When Al on Hf's site next to interstitial F in monoclinic HfO2 [P21/c] (charge -2, on the O site with 3 Hf at 2.04 to 2.14 Å) is calculated with DFT (r2SCAN), the net Bader charge of one oxygen atom located 2.9 Å from the centre of the defect is -1.31 e, the net Bader charge of one oxygen atom located 3.1 Å from the centre of the defect is -1.33 e, the average net Bader charge of 2 oxygen atoms at a distance of 3.2 Å from the defect centre is -1.28 e, the net Bader charge of one hafnium atom located 3.5 Å from the centre of the defect is 2.67 e, the net Bader charge of one oxygen atom located 3.5 Å from the centre of the defect is -1.28 e and the Bader charge on a single O atom at 3.7 Å from the defect centre, the lower of 2 distinct values there is -1.46 e.